Calculations on YNiC2 [Amm2, No. 38] ((001) biaxial strain, ε = -1%) with r2SCAN meta-GGA yield a longest Ni bond length in the first coordination shell of 1.980 Å and an out-of-plane strain normal to (001) of 0.733 %.
Calculations on CaHfNi4Si4 [C2/m, No. 12] (under uniaxial strain of +2% in the [100] direction) with GGA-PBEsol yield a longest Ni bond length in the first coordination shell of 2.325 Å and an average transverse strain of -0.694 %.
With GGA-PBEsol, we obtain for NiCdGa4Bi4 [C222, No. 21] (pressure: 1.5 GPa) a longest Ni bond length in the first coordination shell of 2.753 Å and a volume change of -2.648 %.
Calculations on Ni10Zn3Si3 [Amm2] with GGA-PBEsol yield a longest Ni bond length in the first coordination shell of 2.738 Å.